CH3C on the (110) surface of molybdenum | rev-vdW-DF2 (remark: this method missed its lab check) | ΔE_form (ref. CH4(g) and H2(g)): 0.72 eV
an O vacancy in amorphous InGaZnO4 (cooled at 270 K/ps), mean over 4 sites with 1 In + 1 Ga + 2 Zn around the O site, Fermi level at the conduction band minimum, against ½O2 | DFT-HSE06 (remark: a learned potential made the glass; not checked against measurements) | ΔEf (charge +2): 3.59 eV
interstitial H near the interface of Al2O3 on Al0.25Ga0.75N(0001), 5.0 Å into the amorphous Al2O3 from interface 1, the Ga face, (0001), of Al0.25Ga0.75N against Al2O3, bonded to 1 O at charge +1, bonded to 2 Al at charge -1, Fermi level at the VBM of Al0.25Ga0.75N, against H2 molecules | HISS (remark: one site in one model; its depth differs with its charge; not checked against measurements) | ΔEf, charge state -1: 4.11 eV
Zr(MeCp)2 adsorbed on Si-terminated ZrSi2(021) (axes c < a < b) | rev-vdW-DF2 (remark: this method missed its lab check) | formation energy with Zr(s), CH4(g) and H2(g) as reference states: 8.86 eV
Al(CH3CH(CH2)CH3)(Me-amd) adsorbed on Al/Sc-terminated Al3Sc(111), Me-amd: N,N'-dimethylacetamidinate | optB88-vdW//rev-vdW-DF2 (remark: the same calculation in rev-vdW-DF2 missed its lab check) | energy of formation from Al(s), CH4(g), NH3(g) and H2(g): 4.12 eV
adsorbed oxygen atom on an iridium (111) surface already bearing 3.1 acetylacetonate groups per square nanometer, 1.61 nm² cell, acac: acetylacetonate | r2SCAN+rVV10//rev-vdW-DF2 (remark: the same calculation in rev-vdW-DF2 missed its lab check on clean surfaces; the layer rearranges into a lower form than its reference; the search may have missed a lower arrangement of the layer) | ΔE_form (ref. H2O(g) and H2(g)): 0.53 eV
F on O's site in amorphous In-Ga oxide (In:Ga = 2:1), at an O site originally bonded to Ga at 1.90 Å, In at 2.14 Å, In at 2.20 Å, In at 2.43 Å, Fermi level at the conduction band minimum, against ½F2 and ½O2 | HISS (remark: a learned potential made the glass; not checked against measurements; one site in one model; includes a lasting rearrangement of the glass) | ΔEf (charge -1): 2.20 eV
Ti(CH3CH(CH3)O) adsorbed on Si-terminated C49-TiSi2(021) (axes a < c < b) | r2SCAN+rVV10//rev-vdW-DF2 (remark: the same calculation in rev-vdW-DF2 missed its lab check) | energy of formation from Ti(s), CH4(g), H2O(g) and H2(g): -0.43 eV
wolfram (Im-3m, no. 229), neutral V_W defect | optB86b-vdW on r2SCAN geometries (remark: not checked against measurements) | energy of formation: 3.27 eV
interstitial O2 molecule in a-InGaZnO of composition In:Ga:Zn = 1:4:1, at a site next to a void, relaxing in charge state 0 to triplet O2 with one O not bonded to any metal and the other bonded to In at 2.62 Å, Fermi level at the CBM, relative to O2 gas | HISS (remark: a learned potential made the glass; not checked against measurements, and a related check on crystals missed; without dispersion; one site in one model; includes a lasting rearrangement of the glass) | ΔEf (charge 0): 1.82 eV
CHC on the (111) surface of copper | RPBE//rev-vdW-DF2 (remark: the same calculation in rev-vdW-DF2 missed its lab check) | ΔE_form (ref. CH4(g) and H2(g)): 4.56 eV
a Ga vacancy near the interface of Al2O3 on GaN(0001), 6.1 Å into the GaN from interface 1, the Ga face, (0001), of GaN against Al2O3, at a site bonded to 4 N, Fermi level at the VBM of GaN, against α-Ga | DFT-HSE06 (remark: one site in one model; a hybrid's energy for a metal is a doubtful reference; not checked against measurements) | ΔEf, charge state 0: 7.87 eV | ΔEf, charge state -1: 9.28 eV | ΔEf, charge state -2: 11.12 eV | ΔEf, charge state -3: 13.35 eV